DFT results

Task: estimate the ωB97M-V//ωB97X-D3(BJ) result for the gas-phase ion-pair formation e⁻ + MoO2(OMe) → MoO(OMe)⁺ + O⁻ + e⁻ (remark: not checked against measurements; unsure, as CCSD(T) disagrees).
Answer: thermochemical onset at 0 K 12.31 eV

Q: What does rev-vdW-DF2//r²SCAN+rVV10 give for the reaction O-H* + HfCp2Me2 → O-Hf(C5H5)2Me* + CH4 (HfCp2Me2 = bis(cyclopentadienyl)dimethylhafnium) on amorphous Al2O3 with 7.2 OH per nm² (1.11 nm² cell) (remark: not checked against measurements; one patch of a glass that a learned potential made; the slab has a lower form)?
A: The reaction energy from the separated reactants to the adsorbed products is -2.60 eV, the net reaction energy with reactants and products at infinite separation is -2.44 eV and the reaction energy for desorption of the gaseous product is 0.16 eV.

Q: What does r2SCAN meta-GGA give for a V_Ge-N_Ge pair in α-Ge (defect charge -3, lattice constants taken from experiment)?
A: The q_Bader(Ge) averaged over 3 atoms 4.8 Å from the defect center is -0.03 e and the QTAIM charge of a single Ge atom 5.2 Å away from the defect centre is -0.04 e.

Q: What does r²SCAN-D4//PBE0-D3(BJ) give for the gas-phase reaction TaH5 + H2S → TaH4(SH) + H2 (remark: not checked against measurements)?
A: The enthalpy of reaction at 298 K is -147.7 kJ/mol.

Task: estimate the HSE06 on r²SCAN+rVV10 geometries result for wurtzite ZnO with Mg on 50% of the cation sites ((0001) film at 0% biaxial strain, one quasi-random Zn24Mg24O48 cell, lowest unconstrained path found for polarization reversal in 48 formula units) (remark: not checked against measurements).
Answer: ΔEsw (switching barrier) 50.6 meV per formula unit

Q: What does r²SCAN+rVV10 give for polar orthorhombic (Pca21) ZrO2 with Zn on 6.25% of the cation sites and compensating vacancies on 3.12% of the O sites (stress-free, one quasi-random Zr30Zn2O62 cell, lowest unconstrained path found for polarization reversal in 32 formula units)?
A: The volume per cation at the transition state is 33.79 Å³ and the calculated electronic band gap (at the transition state) is 4.09 eV.

Q: What does HSE06//r²SCAN+rVV10 give for the reaction HF(g) → HF(surface, split or whole) on fluorinated monoclinic-phase ZrO2(-111) in a rearranged configuration with surface fluorine, at an adsorbed HF loading of 4.5/nm² (1.33 nm^2 surface supercell) (remark: not checked against measurements; a rebuilt layer, which a real surface needn't reach)?
A: The average reaction energy from zero to this coverage is -0.93 eV and the mean differential reaction energy over the coverage step from 3.0 per nm² to this coverage is -1.46 eV.

Q: What does scalar-relativistic CCSD(T) give for an isolated system of one neutral bromine atom and one neutral tungsten atom (ΔE = E_pair − ΣE_atom, lowest electronic state identified) (remark: not checked against measurements; lacks spin-orbit coupling, which matters here)?
A: The energy relative to the separated atoms at R = 1.8 Å is 2.800 eV, the energy relative to the separated atoms at R = 2 Å is -1.411 eV and the energy relative to the separated atoms at R = 2.2 Å is -3.168 eV.

Task: estimate the r²SCAN+rVV10 result for one Ne atom in a-SiO2 after densification (bottleneck of one cell, d(center–nearest atom) = 1.93 Å in the unperturbed host, guest–host d_min = 2.20 Å for Ne···O) (remark: the glass is a bond-switching model).
Answer: diffusion jump length λ 5.6 angstrom, Δr_max of the glass atoms (initial to final state of the jump) 0.3 angstrom, single-hop migration barrier from the shallower site (coarser settings) 0.55 eV and hopping barrier for that one jump from its deeper minimum, using coarser settings 1.01 eV

Q: What does HISS give for a missing O atom near the interface of noncrystalline Al2O3 with the β-Ga2O3(-201) surface (0.8 Å into the β-Ga2O3 from interface 2, at a site bonded to 3 Ga) (remark: one site in one model; shallow levels aren't counted; includes a wider rearrangement of the stack)?
A: The stable charge with the Fermi level at the VBM of β-Ga2O3 is 2 e and the stable charge with the Fermi level at the CBM of β-Ga2O3 is 0.00 e.

Task: estimate the r2SCAN meta-GGA result for tetragonal P42/nmc ZrO2 with Pb substituting 3.12% of the cation sites and charge-compensating vacancies on 1.56% of the O sites (fully relaxed, single Zr31PbO63 SQS) (remark: the same calculation in r2SCAN+rVV10 missed its lab check; functionals disagree widely).
Answer: mean static dielectric constant at fixed strain 85.2, minimum principal static dielectric constant (clamped, constant strain) 19.8, intermediate principal value of the clamped static dielectric tensor 115.1 and maximum principal static dielectric constant, strain-clamped 120.6

Q: What does B2GP-PLYP-D3(BJ)//ωB97X-D3(BJ) give for dissociative electron ionisation of an isolated PtF6 molecule into PtF5⁺, atomic fluorine and 2 outgoing electrons (remark: not checked against measurements)?
A: The thermochemical onset at 0 K is 15.16 eV.